Calculated properties

compound; space group; method; remark; computed band-gap energy [eV]
Na5IBr4; I4/mmm; r²SCAN+rVV10; -; 4.5
Ca4Au5Zn3; Pm, #6; r²SCAN; -; 0.0
C16H18N4O2; P-1, #2; HSE06; -; 4.7
Pd5Bi; Cmmm, #65; r²SCAN; -; 0.0
calcite-type gallium borate; -; GW (G₀W₀@r²SCAN); -; 7.3
Li3CuV4O12; C2, #5; HSE06; -; 1.9
RbLiPuCl6; P-31c; r²SCAN+U; -; 1.6
Sr2TaN3; Cmcm, #63; HSE06; -; 1.8
Sc12Ni6Sb; Im-3, #204; r²SCAN; -; 0.0
Ra2AgF8; Immm; r²SCAN; -; 0.9
KNa3FeH6; R-3m, #166; r²SCAN; -; 1.3
C6H14Cl3N2NaO8; P-1, #2; HSE06; -; 4.4
C9H7FO2S; P-1, #2; r²SCAN+rVV10; -; 4.3
Fr2MoCl6; Fm-3m; HSE06; -; 1.5
Ho3Cu3Sb4; I-43d, #220; HSE06; 4f levels left out; 0.6
RbTlPaBr6; P-31c, #163; HSE06; -; 3.3
CaIn2F8; C2/m, #12; r²SCAN; -; 5.0
CsHfHTe2; P2_1/m, #11; r²SCAN+rVV10; -; 1.1
Mg2NiZn; Imm2; r²SCAN; -; 0.0
Sc3SeS3; I4_132, #214; HSE06; -; 0.0
NpTeO6; R-3; HSE06; -; 2.7
Y3Pd4Ga2; C2/m, #12; r²SCAN; -; 0.0
BeSiAsP; Cc, #9; HSE06; -; 1.7
Cu2ZrTeS2; C2/m, #12; HSE06; -; 0.7